Computed values

crystal	case	theory	remark	result
surface reaction *HF → *F + *H on the Mo(321) surface already carrying 10.8 fluorine atoms per nm²	supercell area of 1.11 nm²	r2SCAN+rVV10//rev-vdW-DF2	the same calculation in rev-vdW-DF2 missed its lab check on clean surfaces' barriers; the barrier may be too high, as the path starts above the reactants' lowest state; it binds differently on the clean surface	transition-state energy relative to that on the clean surface, both referenced to the gas phase 0.85 eV
free-standing (100) slab of monoclinic (P21/c) HfO2 with 12 cation layers	zero adsorbate coverage	r2SCAN+rVV10	not checked against measurements	effective CN in cation plane 1, numbered from the surface inward and averaged over both faces 5.3; effective CN in cation plane 2, numbered from the surface inward and averaged over both faces 6.7; effective CN in cation plane 3, numbered from the surface inward and averaged over both faces 6.8; effective CN in cation plane 4, numbered from the surface inward and averaged over both faces 6.8; effective CN in cation plane 5, numbered from the surface inward and averaged over both faces 6.8; effective CN in cation plane 6, numbered from the surface inward and averaged over both faces 6.8